Computed values

| Formula | Space group | Theory | Onset of direct absorption at 10 per μm [eV] | Direct absorption at 589 nm [per μm] | Efficiency of an ideal solar cell 0.5 μm thick by direct absorption [%] |
|---|---|---|---|---|---|
| Zr2At3Br3 | P-62m | r2SCAN shifted to the HSE06 gap + SOC | 1.33 | 24 | 19.2 |